1. In6IrSe2S (P1): r²SCAN+rVV10 elastic stiffness constant C24 1.4 GPa, elastic stiffness constant C25 1.9 GPa, elastic stiffness constant C26 -1.8 GPa, elastic stiffness constant C34 -0.3 GPa, elastic stiffness constant C35 5.1 GPa, elastic stiffness constant C36 -0.1 GPa